Computed values

## amorphous form of InGaZnO4, Zn atom (with a share of the trapped electrons; neighbours O at 1.92, 1.99 and 2.04 Å; nearest metal Zn at 2.47 Å; 1.81 Å from the defect) at an O vacancy with one H 2.7 Å away (charge -1; as H on metal; the missing O was bonded to 1 In and 2 Zn; the metals nearest to the vacant site are Zn at 1.2 Å, Zn at 1.8 Å, In at 2.3 Å, Ga at 2.9 Å and Ga at 2.9 Å)
r2SCAN meta-GGA results
remark: a learned potential made the glass; metals trap two of the electrons, and in HSE06 such forms are almost never as stable as charge +1
gain ΔNs in sphere-integrated s-state occupation, referenced to the same atom in the defect-free system: 0.07

## amorphous indium gallium oxide with an atomic In:Ga ratio of 2:1, In atom (with a share of the trapped electrons; neighbours O at 2.19, 2.22, 2.28 and 2.42 Å; nearest metal Ga at 2.94 Å; 1.74 Å from the defect) at an O vacancy (charge 0; the missing O was bonded to 3 In; nearest metals In at 1.7 Å, In at 2.0 Å, In at 2.2 Å, In at 3.2 Å and In at 3.3 Å)
r2SCAN meta-GGA results
remark: a learned potential made the glass
gain ΔNs in sphere-integrated s-state occupation, referenced to the same atom in the defect-free system: 0.15

## amorphous Ga-Zn oxide (Ga:Zn = 5:1), Ga atom (with a share of the trapped electrons; neighbours O at 1.84, 1.89 and 1.92 Å; nearest metal Ga at 2.45 Å; 1.56 Å from the defect) at an O vacancy (charge 0; the missing O was bonded to 2 Ga and 1 Zn; nearest metals Ga at 1.6 Å, Ga at 1.6 Å, Zn at 2.3 Å, Ga at 2.9 Å and Ga at 3.2 Å)
r2SCAN meta-GGA results
remark: a learned potential made the glass
gain ΔNs in sphere-integrated s-state occupation, referenced to the same atom in the defect-free system: 0.08

## amorphous Ga-Zn oxide (Ga:Zn = 1:5), Ga atom (with a share of the trapped electrons; neighbours O at 1.89, 1.91 and 1.92 Å; nearest metal Zn at 2.68 Å; 1.46 Å from the defect) at an O vacancy (charge 0; the missing O was bonded to 1 Ga and 2 Zn; nearest metals Ga at 1.5 Å, Zn at 1.5 Å, Zn at 1.8 Å, Ga at 3.1 Å and Zn at 3.2 Å)
r2SCAN meta-GGA results
remark: a learned potential made the glass
gain ΔNs in sphere-integrated s-state occupation, referenced to the same atom in the defect-free system: 0.07

## amorphous InGaZnO_x (In/Ga/Zn molar ratio 3/1/1), In atom (with a share of the trapped electrons; neighbours O at 2.14, 2.16, 2.24 and 2.30 Å; nearest metal In at 2.91 Å; 1.85 Å from the defect) at an O vacancy with one H 3.4 Å away (charge -1; as H on metal; the missing O was bonded to 2 In, 1 Ga and 1 Zn; the metals nearest to the vacant site are In at 1.9 Å, In at 1.9 Å, In at 2.5 Å, Zn at 2.5 Å and Ga at 3.3 Å)
r2SCAN meta-GGA results
remark: a learned potential made the glass; metals trap two of the electrons, and in HSE06 such forms are almost never as stable as charge +1
gain ΔNs in sphere-integrated s-state occupation, referenced to the same atom in the defect-free system: 0.11